Simulation summary

Crystal & Case & Theory & Remark & Total ionization cross section at an incident electron energy of 100 eV [Å²] & Total ionization cross section at an incident electron energy of 200 eV [Å²] & Total ionization cross section at an incident electron energy of 500 eV [Å²] & Total ionization cross section at an incident electron energy of 1000 eV [Å²] \\
\hline
gaseous SiMe3(CF3) & name: trimethyl(trifluoromethyl)silane & binary-encounter-Bethe (BEB) theory on G0W0 levels//ωB97X-D3(BJ) & not checked against measurements & 16.9 & 14.1 & 8.60 & 5.31 \\